Calculated properties

r2SCAN+rVV10 run on HfZn (space group Pm-3m, No. 221), (2 1 0) slab finished: surface energy = 2.37 J/m²
DFT-PBEsol run on Rb3Au4 (space group Cmcm, No. 63) finished: ΔHf = -0.20 eV per atom
DFT (r2SCAN) run on Ti5Si2C3 MAX phase finished: r2SCAN square-wire resistivity ρ (w = 8 nm, T = 300 K, any SOC correction included) = 27.3 μΩ cm, Drude relaxation time at room temperature (r2SCAN, with any spin-orbit correction) = 16.3 fs, ρph(77 K) from Ziman's formula (r2SCAN, with any SOC correction) = 2.08 μΩ cm, plasma frequency (r2SCAN, with any SOC correction) = 4.04 eV, phonon-limited TCR at room temperature (r2SCAN, including any SOC correction) = 0.412 % per K, ρ_max/ρ_min over crystal directions = 3.20
hybrid DFT (HSE06) run on SrTa4O11 (space group P6_322, No. 182) finished: net magnetic moment μ = 0.00 μB per atom
DFT (r2SCAN) run on Sc3ZrN4 (space group Pm-3m) finished: volume per atom = 11.5 Å^3/atom
Boltzmann equation in r2SCAN run on Ca2HgCdSe4 (space group I-42m, No. 121), temperature: 300 finished: average lattice thermal conductivity at room temperature from the Boltzmann transport equation with r2SCAN = 1.05 W m⁻¹ K⁻¹, lattice contribution to the thermal conductivity along the least conducting axis at room temperature, calculated by solving the BTE with the r²SCAN functional = 0.68 W m⁻¹ K⁻¹, highest-to-lowest directional ratio of lattice thermal conductivity κl at room temperature obtained by solving the BTE with r2SCAN force constants = 1.81, average frequency-normalised phonon linewidth at room temperature (Boltzmann transport, r2SCAN) = 3.70 %, coherence fraction κC/(κP + κC) at room temperature from r2SCAN BTE calculations = 11.00 %
r2SCAN+rVV10 run on PSe2 (space group P2_1, No. 4) finished: ΔHf = -0.03 eV per atom
r2SCAN+DMFT at 600 K with a fixed double counting, paramagnetic, with an assumed rate for phonons run on Ho2Fe3Al (space group R-3m, No. 166) finished: ρ_DMFT(600 K) = 113 μΩ cm